First-principles data

According to r2SCAN+rVV10, AgBi4S7 in Cm has an energy of formation of -0.35 eV per atom.
According to r²SCAN, La2SiO4(CO3) in #2 has an energy of formation of -3.09 eV per atom.
According to r²SCAN, spinel ZnCo2S4 has an energy of formation of -0.65 eV per atom.
At the r²SCAN level, SrZnOsO5 in #2 shows an energy of formation of -1.82 eV per atom.
At the r²SCAN level, Ba2AlH7 in #15 shows an energy of formation of -0.53 eV per atom.
According to r2SCAN+U, BaCo(CO3)2 in #2 has an energy of formation of -2.00 eV per atom.
According to r2SCAN+rVV10, Na5CaBr7 in #63 has an energy of formation of -1.90 eV per atom.
According to r2SCAN+rVV10, BaCaMgSbAs in #36 has an energy of formation of -1.23 eV per atom.